clean Rh(111), surface Rh atom (bonded to 9 Rh, and to 2 O of the adsorbate; 0.1 Å above the adsorbate-free surface's top heavy atom; one of 2 alike) beside intact adsorbed RuO4, at a coverage of 1.01/nm² by r2SCAN on r2SCAN+rVV10 geometries (remark: partly dissociated, with a bond stretched by over 18%; at best metastable, as a reacted form is lower) => Bader atomic charge q(Rh) in the electronic ground state 0.34 e, QTAIM charge of Rh in the presence of the core hole, including the hole's charge 0.18 e